At the r²SCAN+U level, Tl2YNpCl8 in No. 10 shows a magnetic moment of 0.3 Bohr magnetons per atom.
At the r²SCAN level, AcCrO4Br in No. 12 shows a ρ_calc of 5.03 g/cc.